| crystal | symmetry | case | functional | remark | result | expt. |
|---|---|---|---|---|---|---|
| Ag3PSe4 | Pmn21 | (100) surface, 7.8 Å film | r²SCAN | - | electron affinity χ 3.88 eV | - |
| FeY2C2 | C2/m | - | PBEsol | - | net spin moment 0.12 μB per atom | - |
| K2CN2 | C2/m | (100) surface, 10.9 Å film | HISS | - | E_vac − E_VBM 4.29 eV | - |
| AlB3N4 | R3m | (11-20) surface plane, 6.7-Å-thick slab | BEEF-vdW | doubtful: it includes the strain energy of another functional's geometry | surface energy γ 1.37 J/m2 | - |
| Al5InAs3Sb3 | P3m1 | neutral Al-on-Sb antisite (Al_{Sb}) (site 3 of 3), 36-atom simulation cell, with respect to the elemental phases | r²SCAN | - | energy of formation 2.65 eV | - |
| rock-salt GaN | Fm-3m | (110) surface plane, 10.5-Å-thick slab | PBEsol | - | electron work function 4.75 eV | GaN (P63mc): work function = 4.1 eV |
| Pb2InLiO6 | R3 | Hg-on-In substitution (Hg_{In}), 1 out of 4 | HSE06 | - | computed largest spacing between adjacent energy levels near the Fermi level 0.629 eV; computed energy of the lowest unoccupied state relative to the highest occupied state 0.499 eV; M_tot per cell 1 Bohr magnetons; maximum spin magnetic moment on a single atom 0.150 Bohr magnetons | - |
| In8Ag | I4/mmm | - | PET-MAD-S 1.6 (machine-learned potential) | - | average volume per atom 24.7 Å³ per atom | - |
| Sc5Pt4Zn | P4/mmm | (101) surface, 13.0 Å film | optB88-vdW | - | near-Fermi-level density of states (DOS, window half-width ≈ 0.2 eV) 0.711 states/eV per atom | - |
| ordered In0.25Al0.75As0.75Sb0.25 | R3m | - | PET-OMAD-S (machine-learned potential) | - | elastic constant C44 25.66 GPa; VRH Poisson's ratio 0.287; H_V (empirical estimate) 4.346 GPa; polycrystalline longitudinal sound velocity 4.694 km/s; v_t (polycrystal) 2.564 km/s; Θ_D (elastic) 288.4 K | - |
| Zn2AgMg5 | Fmmm | Al-on-Zn substitution (Al_{Zn}), 1 out of 8 | PBEsol | - | near-Fermi-level density of states (DOS, window half-width ≈ 0.4 eV) 0.339 states/eV per atom | - |
| Ta3GeN | Cmcm | neutral Ta vacancy (17-fold site), 30-atom cell, from the pure elements | mBEEF | doubtful: it includes the strain energy of another functional's geometry | energy of formation 1.71 eV | - |